Calculated properties

V-doped InGaZnO4 (R3m, 11.1% of Zn sites substituted, 1.4×10²¹ cm⁻³), gallium and zinc occupying different crystal layers, neutral dopant superlattice, r2SCAN cell parameters of the undoped host, SOC excluded by TASK on r2SCAN geometries (remark: not checked against measurements) -> calculated average energy of the spin-majority V d gap state, referenced to the valence-band maximum 2.25 eV, calculated low-energy edge of the majority-spin vanadium d level in the forbidden gap, referenced to the valence band top 2.24 eV, calculated upper edge of the majority-spin vanadium d level in the band gap above the valence-band maximum 2.26 eV, fractional occupation of the majority-spin V d level within the gap 100 %, PDOS weight on V of the majority-spin V-d in-gap state 84 %